1. MoReS$_2$Te$_2$ (Imm2), (010) plane strained biaxially by +1%: r²SCAN longest Re–X distance (X = first-shell neighbor) 2.353 Å, out-of-plane strain ε$_⊥$ for the (010) orientation -0.878 %